Simulation summary

With HSE06, we obtain for Cr on the Ga site (CrGa) in zinc-blende GaP (charge 0, spin 3/2, about C3v symmetry, nucleus: P with 3 Ga at 2.35 to 2.38 Å and 1 Cr at 2.36 Å, 2.36 Å from the atom with the most spin, mean of 3 alike) (remark: the isotropic part lacks core polarization) an isotropic component of the phosphorus-31 hyperfine tensor of -64.9 MHz and a b(³¹P) (A∥ = a + 2b) of -14.0 MHz.